First-principles data

Q: What does PBEsol with a finer k-mesh on r2SCAN+rVV10 geometries give for a shorted capacitor of polar (Pca21) Hf0.5Zr0.5O2 (111) between Ru(0001) electrodes (6 cation planes thick, ordered alloy, hcp Ru strained to fit the film, abrupt single-domain model, polarization counted from cubic fluorite, polarized from bottom to top, with one O vacancy just under cation plane 6 from the bottom (by its place in the cubic fluorite), on a site that is threefold in the bulk, one per 45 Å², neutral cell) (remark: not checked against measurements)?
A: The vacancy formation energy (relative to O2 at 0 K, uncorrected) is 4.66 eV.

Q: What does LDA on r2SCAN+rVV10 geometries give for a short-circuited Mo(110)/Hf0.5Zr0.5O2(001)/Mo(110) capacitor with a polar Pca2_1 film (8 cation planes thick, ordered alloy, bcc Mo strained to fit the film, abrupt single-domain model, polarization counted from cubic fluorite, polarized from bottom to top, with one O vacancy between cation planes 6 and 7 from the bottom, on a site that is threefold in the bulk, one per 79 Å², neutral cell) (remark: not checked against measurements)?
A: The vacancy formation energy (relative to O2 at 0 K, uncorrected) is 6.82 eV.